{"formula": "CoPtIr2Si4", "sg": "Pm", "xc": "r2SCAN", "calculated density [g/cm^3]": 11.29, "average distance from each atom to its closest neighbor [Å]": 2.357, "lattice constant a [Å]": 5.413, "b-axis lattice constant [Å]": 3.356, "c-axis lattice parameter [Å]": 6.082, "interaxial angle β in the conventional cell [degrees]": 90.39}
{"formula": "Ru3CoNiAl5", "sg": "P4mm", "xc": "HSE06", "ΔHf [eV/atom]": -0.8}
{"formula": "tetragonal zircon bismuth vanadium tetraoxide", "sg": "I4_1/amd", "case": "(100) plane strained biaxially by +1.6%", "xc": "GLLB-SC", "theoretical minimum direct band gap [eV]": 4.063}
{"formula": "ilmenite-type ZnSnO3", "sg": "R-3", "xc": "r2SCAN", "lowest photon energy hν with α ≥ 10 μm⁻¹ [eV]": 3.789, "optical reflectivity at a wavelength of 589 nm [%]": 12.75, "589 nm refractive index": 2.111, "589 nm extinction coefficient": 0.001, "193 nm refractive index": 2.141, "193 nm extinction coefficient": 0.692}
{"formula": "TaNb2Mo3", "sg": "I4/mmm", "case": "ordering with I4/mmm symmetry, 56% of pairs unlike", "xc": "r2SCAN", "calculated density [g/cm^3]": 10.88, "average distance from each atom to its closest neighbor [Å]": 2.782, "lattice constant a [Å]": 4.553, "c-axis lattice parameter [Å]": 19.28}
{"formula": "C3H9Br2IO", "sg": "C2/c", "xc": "PBEsol", "isotropic shear modulus μ (Hill approximation) [GPa]": 2.85, "VRH-averaged elastic modulus E [GPa]": 7.44, "ν (Hill average)": 0.303, "speed of sound (longitudinal, polycrystalline) [km/s]": 2.000, "transverse sound velocity vt of the polycrystalline aggregate [km/s]": 1.062, "Debye temperature derived from elastic moduli [K]": 145.7}
{"formula": "Ba2SrS3", "sg": "P-3m1", "xc": "PBEsol", "frequency of the lowest Γ-point optical mode (negative values denote imaginary frequencies) [cm^-1]": 67.97, "average electronic part of the relative permittivity": 4.987, "polarization-averaged long-wavelength refractive index": 2.233, "Δn (ne − no)": 0.004}
{"formula": "WMoIrCu", "sg": "Pmm2", "xc": "SCAN", "remark": "doubtful: it includes the strain energy of another functional's geometry", "ΔHf [eV/atom]": -0.1}
{"formula": "Pd2B", "sg": "Pnnm", "case": "+2.25% biaxial strain in the (001) plane, other dimensions held", "xc": "r2SCAN", "average distance from each atom to its closest neighbor [Å]": 2.124, "shortest center-to-vertex distance in the Pd coordination polyhedron [Å]": 2.124, "longest center-to-vertex distance in the Pd coordination polyhedron [Å]": 2.190}
{"formula": "Mn8P2Sb5As", "sg": "Cm", "xc": "PBEsol", "density of states N(E) averaged over approximately EF ± 0.4 eV [states/eV per atom]": 0.669, "DOS spin polarization near EF [%]": -33.20, "maximum site-projected spin moment [μB]": 2.210}
{"formula": "WMo", "sg": "Cmm2", "case": "(001) plane strained biaxially by +2%", "xc": "PET-OMat-S (machine-learned potential)", "total energy per atom referenced to zero strain [meV/atom]": 17.55, "avg. in-plane stress (+ = tension) [GPa]": 8.460}
{"formula": "Au2CuSn4", "sg": "R-3m", "xc": "PBEsol", "remark": "without LO-TO splitting", "highest optical phonon frequency at Γ [cm^-1]": 202}
{"formula": "Cu4Fe3Ni", "sg": "P-4m2", "xc": "HSE06", "ΔHf [eV/atom]": 0.1}
{"formula": "TiCoIrAg", "sg": "P4_222", "xc": "PBEsol+DMFT", "theoretical VBM–CBM gap [eV]": 0.0}
{"formula": "Hg4Mg3Se2Te5", "sg": "R3m", "xc": "r2SCAN", "average volume per atom [A^3/atom]": 33}
{"formula": "W2MoS2Se2Te2", "sg": "P3m1", "xc": "HSE06+D3(BJ)", "theoretical minimum direct band gap [eV]": 0.478, "median photon energy of the optical transitions [eV]": 4.069}
{"formula": "GeBi2Se2Te2", "sg": "R-3m", "case": "at 4 GPa", "xc": "LDA", "average volume per atom [A^3/atom]": 25}
{"formula": "NiAu3In", "sg": "I4mm", "case": "(100) plane strained biaxially by -2%", "xc": "PBEsol", "density of states N(E) averaged over approximately EF ± 0.2 eV [states/eV per atom]": 0.514, "total energy per atom referenced to zero strain [meV/atom]": -0.281, "avg. in-plane stress (+ = tension) [GPa]": 0.028}
{"formula": "PtVMoSe6", "sg": "Cm", "xc": "HSE06", "density of states N(E) averaged over approximately EF ± 0.2 eV [states/eV per atom]": 0.199}
{"formula": "Li4PtO4", "sg": "I4/m", "xc": "RPA@r2SCAN", "ΔHf [eV/atom]": -1.5}
{"formula": "ZnInSbSe", "sg": "R3m", "xc": "SevenNet-l3i5 (machine-learned potential)", "C44 [GPa]": 15.30, "ν (Hill average)": 0.338, "speed of sound (longitudinal, polycrystalline) [km/s]": 3.450, "transverse sound velocity vt of the polycrystalline aggregate [km/s]": 1.705, "Debye temperature derived from elastic moduli [K]": 181.9}
{"formula": "Li2Al", "sg": "Cmcm", "case": "using the Ti2Al cell parameters", "xc": "WC", "remark": "doubtful: a control may not isolate what it is meant to, or may not be quite as described", "density of states N(E) averaged over approximately EF ± 0.2 eV [states/eV per atom]": 0.352}
{"formula": "Pd5Ag2As", "sg": "I4/mmm", "xc": "r2SCAN", "density of states N(E) averaged over approximately EF ± 0.2 eV [states/eV per atom]": 0.456}
{"formula": "LiSc4Ir2", "sg": "R-3m", "xc": "r2SCAN", "K0 [GPa]": 105}
{"formula": "Ag4AlGa3S8", "sg": "C2", "xc": "N12-SX", "theoretical minimum direct band gap [eV]": 2.512}
{"formula": "Be3Mg3SeTe5", "sg": "P3m1", "xc": "LDA", "CBM effective mass [m₀]": 0.22}
{"formula": "HfTiRh6", "sg": "P4/mmm", "case": "(001) plane strained biaxially by +2.4%", "xc": "LDA", "density of states N(E) averaged over approximately EF ± 0.2 eV [states/eV per atom]": 0.996}
{"formula": "Mg2AlBiO6", "sg": "R3", "case": "(0001) plane strained biaxially by +0.8%", "xc": "HSE06", "remark": "doubtful", "hole effective mass mh* harmonically averaged over directions [m₀]": 1.885}
{"formula": "YSc6InN8", "sg": "C2/m", "case": "(001) plane strained biaxially by +3%", "xc": "PBEsol", "average volume per atom [A^3/atom]": 12}
{"formula": "BAl3SbAs3", "sg": "P3m1", "xc": "PET-OMat-S (machine-learned potential)", "isotropic shear modulus μ (Hill approximation) [GPa]": 32.91, "VRH-averaged elastic modulus E [GPa]": 84.80, "C11 [GPa]": 101.6, "C12 [GPa]": 45.31, "C13 [GPa]": 39.77, "C33 [GPa]": 156.4}
{"formula": "Pt2Co5Ni3", "sg": "P3m1", "case": "20 GPa", "xc": "BEEF-vdW", "density of states N(E) averaged over approximately EF ± 0.2 eV [states/eV per atom]": 1.040, "DOS spin polarization near EF [%]": -70.27, "maximum site-projected spin moment [μB]": 1.819}
{"formula": "La4Pd3Rh", "sg": "P-1", "case": "ordering with P1 symmetry, 50% of pairs unlike", "xc": "r2SCAN", "calculated density [g/cm^3]": 8.075, "average distance from each atom to its closest neighbor [Å]": 2.968, "lattice constant a [Å]": 7.458, "b-axis lattice constant [Å]": 7.473, "c-axis lattice parameter [Å]": 7.954}